Computed values

We ran PET-OMAD-S (machine-learned potential) on CaCd2Al2Se6 (P1) and found that its softest optical mode frequency at q = 0 (negative if unstable) is 40.26 cm-1.